DFT results

formula; symmetry; method; result
C7H13CoN6; P21/m; r²SCAN+rVV10; "Bader volume averaged over Co sites 7.7 Å³; Bader volume averaged over C sites 9.0 Å³; Bader volume averaged over N sites 16.6 Å³; Bader volume averaged over H sites 5.3 Å³"
IrNiSrBa; R3m; r²SCAN+rVV10; "Bader volume averaged over Ba sites 40.7 Å³; Bader volume averaged over Sr sites 35.7 Å³; Bader volume averaged over Ni sites 19.3 Å³; Bader volume averaged over Ir sites 30.2 Å³"
AgPd4Sc; C2/m; r²SCAN; "Bader volume averaged over Sc sites 10.0 Å³; Bader volume averaged over Pd sites 17.3 Å³; Bader volume averaged over Ag sites 16.2 Å³"
Ga2TeSe2; Cc; r²SCAN+rVV10; "Bader volume averaged over Ga sites 15.8 Å³; Bader volume averaged over Te sites 37.0 Å³; Bader volume averaged over Se sites 33.1 Å³"
RuSm3O7; Amm2; r²SCAN; "Bader volume averaged over Sm sites 15.2 Å³; Bader volume averaged over Ru sites 9.8 Å³; Bader volume averaged over O sites 13.3 Å³"
CrAlIn2Te6; C2/c; r²SCAN+rVV10; "Bader volume averaged over In sites 24.3 Å³; Bader volume averaged over Al sites 7.5 Å³; Bader volume averaged over Cr sites 13.1 Å³; Bader volume averaged over Te sites 39.4 Å³"
Mo5B3; I4/mcm; r²SCAN; "Bader volume averaged over Mo sites 13.2 Å³; Bader volume averaged over B sites 9.4 Å³"
PtPdBa2; P2_1/m; r²SCAN; "Bader volume averaged over Ba sites 28.2 Å³; Bader volume averaged over Pd sites 30.4 Å³; Bader volume averaged over Pt sites 33.4 Å³"
VMgF4; Cmmm; r²SCAN+U; "Bader volume averaged over Mg sites 4.5 Å³; Bader volume averaged over V sites 10.2 Å³; Bader volume averaged over F sites 13.8 Å³"
Cu6YO8Cl; Fm-3m; r²SCAN; "Bader volume averaged over Y sites 11.1 Å³; Bader volume averaged over Cu sites 10.5 Å³; Bader volume averaged over Cl sites 28.8 Å³; Bader volume averaged over O sites 11.2 Å³"
La2O6S; C2/c; r²SCAN; "Bader volume averaged over La sites 18.5 Å³; Bader volume averaged over S sites 3.4 Å³; Bader volume averaged over O sites 13.9 Å³"
Np2Pt2In; P4/mbm; r²SCAN; "Bader volume averaged over Np sites 20.8 Å³; Bader volume averaged over Pt sites 24.5 Å³; Bader volume averaged over In sites 24.4 Å³"
NiPbTl2O6; C2; r²SCAN+U; "Bader volume averaged over Tl sites 16.5 Å³; Bader volume averaged over Pb sites 13.6 Å³; Bader volume averaged over Ni sites 9.0 Å³; Bader volume averaged over O sites 12.2 Å³"
Cu2Pt3Mg2; Cmmm; r²SCAN; "Bader volume averaged over Mg sites 5.2 Å³; Bader volume averaged over Pt sites 22.8 Å³; Bader volume averaged over Cu sites 11.2 Å³"
Cu2PrGe2; I4/mmm; r²SCAN; "Bader volume averaged over Pr sites 20.3 Å³; Bader volume averaged over Cu sites 14.4 Å³; Bader volume averaged over Ge sites 19.6 Å³"
AlSc4N3; P6_3/mmc; r²SCAN; "Bader volume averaged over Sc sites 9.7 Å³; Bader volume averaged over Al sites 28.4 Å³; Bader volume averaged over N sites 14.2 Å³"